First-principles data

With r2SCAN meta-GGA, we obtain for cubic Sc4Ge3 (space group I-43d, No. 220) a formation energy of -0.93 eV per atom. With r²SCAN+rVV10, we obtain for cubic BaAgP (space group P2_13, No. 198) a formation energy of -0.83 eV per atom. Calculations on C20H11F2NO2 (space group P-1) with r²SCAN+rVV10 yield a formation energy of -0.17 eV per atom. With r2SCAN meta-GGA, we obtain for tetragonal Eu4Ir (space group I4_1/amd, No. 141) a formation energy of -0.31 eV per atom. With r²SCAN+rVV10, we obtain for Ag4SnBr6 (space group Cm) a formation energy of -0.51 eV per atom. With r2SCAN meta-GGA, we obtain for monoclinic LaNi3As2 (space group C2/m, No. 12) a formation energy of -0.71 eV per atom. With r2SCAN meta-GGA, we obtain for orthorhombic La4Y3 (space group Immm, No. 71) a formation energy of 0.03 eV per atom. Calculations on orthorhombic FeRhIrPt (space group Pmmm, No. 47) with r2SCAN meta-GGA yield a formation energy of -0.17 eV per atom. Calculations on monoclinic CuCo(SO4)2 (space group P2_1/c, No. 14) with r²SCAN+U yield a formation energy of -1.44 eV per atom. With r2SCAN meta-GGA, we obtain for tetragonal CoZnGe (space group P4/nmm, No. 129) a formation energy of -0.05 eV per atom. Calculations on mottramite (lead copper vanadate hydroxide) with r2SCAN meta-GGA yield a formation energy of -1.71 eV per atom. Calculations on orthorhombic ZrZnIn (space group Amm2, No. 38) with r2SCAN meta-GGA yield a formation energy of -0.35 eV per atom. With r2SCAN meta-GGA, we obtain for hexagonal YbMgGa4 (space group P-6m2, No. 187) a formation energy of -0.45 eV per atom. With r2SCAN meta-GGA, we obtain for orthorhombic Ta2Nb3O12 (space group Pbcn, No. 60) a formation energy of -2.86 eV per atom. Calculations on tetragonal Mn6AlSi (space group P4/mmm, No. 123) with r2SCAN meta-GGA yield a formation energy of -0.19 eV per atom. Calculations on orthorhombic Zr2TaCo2 (space group Immm, No. 71) with r2SCAN meta-GGA yield a formation energy of -0.15 eV per atom. Calculations on hexagonal La3RhPt2In3 (space group P-62m, No. 189) with r2SCAN meta-GGA yield a formation energy of -1.02 eV per atom. Calculations on hexagonal LaPd3Ga2 (space group P6/mmm, No. 191) with r2SCAN meta-GGA yield a formation energy of -0.84 eV per atom. Calculations on orthorhombic La2Pd5Cu5 (space group Pmmm, No. 47) with r2SCAN meta-GGA yield a formation energy of -0.51 eV per atom. With r²SCAN+rVV10, we obtain for trigonal Cs2KBr3 (space group P-3m1, No. 164) a formation energy of -2.00 eV per atom. With r2SCAN meta-GGA, we obtain for monoclinic YMgAg4 (space group C2/m, No. 12) a formation energy of -0.19 eV per atom. Calculations on hexagonal Co3Ge (space group P6_3/mmc, No. 194) with r2SCAN meta-GGA yield a formation energy of 0.07 eV per atom. Calculations on monoclinic KZnCrTe3 (space group P2_1/m, No. 11) with r²SCAN+rVV10 yield a formation energy of -0.69 eV per atom. Calculations on rhombohedral Hf3CrCo8 (space group R3m, No. 160) with r2SCAN meta-GGA yield a formation energy of -0.20 eV per atom.